Within r²SCAN ΔSCF on r²SCAN+rVV10 geometries, a C atom (in C10H14IrO4; bonded to 3 H and C; one of 4 alike) of the adsorbed product of the step O-H* + Ir(acac)3 → O-Ir(acac)2* + Hacac on hydroxylated monoclinic HfO2(-111), with 2.3 terminal OH and 2.3 bridging OH per nm² (coverage 0.76 per nm²) (remark: its lab check passed, but had no case like this; the product may have lower forms) is found to have a core-level C 1s binding energy (from the vacuum level of the adsorbate-free surface, calibrated to one measured line) of 290.16 eV.
The etch step F(g) → F (on its neighbour Si), with the surface's Si-Si parted (the first reaction of F• near the Si-Si back bond of (*Si)2(*SiH)SiF) on (2×1)-reconstructed Si(100) carrying one H on every dimer atom (1.18 nm² cell) was studied in RPBE//r²SCAN+rVV10 (remark: not checked against measurements; its electronic state is in doubt), where its reaction energy (from the separated reactants to the product) equals -3.12 eV.
Ca on Ga's site next to Mn on Ga's site in wurtzite GaN (P63mc) (charge 0, spin 3/2, about Cs symmetry, nucleus: Ga with 4 N at 1.94 to 2.03 Å, 3.15 Å from the atom with the most spin) was studied in HSE06 hybrid DFT (remark: the isotropic part lacks core polarization), where its principal ⁶⁹Ga hyperfine value (smallest in size) equals 15.4 MHz, its principal ⁶⁹Ga hyperfine value (middle in size) equals 15.4 MHz and its principal ⁶⁹Ga hyperfine value (largest in size) equals 18.2 MHz.
Ir(CH2CHCH2)(CH2CHCH)* on Ir(100) was studied in r²SCAN+rVV10//rev-vdW-DF2 (remark: the same calculation in rev-vdW-DF2 missed its lab check), where its formation energy (against Ir(s), CH4(g) and H2(g)) equals 4.09 eV.
Within r²SCAN ΔSCF on r²SCAN+rVV10 geometries, a C atom (bonded to 3 H and S; one of 2 alike) of intact adsorbed Me2S2 on Cu(111) (clean surface) (coverage 1.14 per nm²) (remark: its lab check passed, but had no case like this; at best metastable, as a reacted form is lower) is found to have a core-level C 1s binding energy (from the Fermi level, calibrated to one measured line) of 285.53 eV.
the reaction Pt(CH3)3(Cp)* → Pt(CH3)2(Cp)* + CH3* on Si-terminated PtSi(011) (axes b < a < c) precovered with 3.8 N(CH3)2 per nm² (1.58 nm² cell) was studied in rev-vdW-DF2, where its Pt-C distance in the transition state (breaking bond) equals 2.48 Å, its magnitude of the transition state's imaginary frequency (rigid slab) equals 504 cm-1, its net Bader charge on the adsorbate in the transition state equals -0.10 e and its zero-point correction to the forward barrier equals -0.04 eV.
A substitutional Na atom in Os (P63/mmc) was studied in r2SCAN meta-GGA, where its Bader charge of Na equals 0.74 e, its magnetic moment of Na equals 0 μB, its relaxation volume equals 2.2 Å³ and its shortest Na-Os distance equals 2.73 Å.
An O atom (bonded to 4 Zn; 2.75 Å from the defect) at an O vacancy holding two H (charge +2; as one H on metal and a hydroxyl; the missing O was bonded to 1 Ga and 3 Zn; nearest metals Ga at 1.7 Å, Zn at 2.3 Å, Zn at 2.8 Å, Zn at 3.0 Å and Zn at 3.4 Å) in amorphous gallium-zinc oxide (1:2 Ga:Zn) was studied in LAK on r²SCAN geometries (remark: such values missed their lab check; a learned potential made the glass), where its quadrupole coupling C_Q of ¹⁷O equals -1.65 MHz.
Within HISS, an interfacial Si dangling bond with two Si and one Ge neighbours at SiO2 on Si0.75Ge0.25(110) coherently strained to Si (0.8 Å into the Si0.75Ge0.25 from interface 2, total charge 0, reaction: Si-H → bare Si + H in a nearby bond) (remark: one path at one site in one model; the climb out of an intermediate well exceeds this barrier; more than one step, with one saddle converged; the products have a lower arrangement; the same calculation in HSE06 missed its lab check) is found to have a reverse barrier of 0.77 eV.
Within HISS, interstitial H near the interface of GeO2 on Ge(110) (5.6 Å into the amorphous GeO2 from interface 2, bonded to 1 O at charge +1, bonded to 1 O at charge -1) (remark: one site in one model; one charge is only metastable; its rebonding leaves an atom further out short of a bond; the H stays a proton, with its electrons on the stack's own atoms; the same calculation in HSE06 missed its lab check) is found to have a transition level above valence band of Ge (+1/0) of 1.00 eV.
the entrance-channel complex of the protolysis NbBr5(g) + (CH3)2NNH2(g) → Nb(CH3N(CH3)NH)Br4(g) + HBr(g) (singlet) was studied in ωB97M-V//ωB97X-D3(BJ) (remark: not checked against measurements), where its enthalpy at 298 K relative to the separated reactants equals -105.8 kJ/mol.
Within rev-vdW-DF2, the band of the rock of CH3 bonded to three Ru (the higher in wavenumber of 2 such; one mode per cell) at the reacting site after the step InMe3 → InMe2* + Me* on bare Ru(0001) (1.0 nm² cell) (remark: not checked against measurements; the product may have lower forms) is found to have an infrared intensity (per cell, field normal to the surface) of 0.0 km/mol.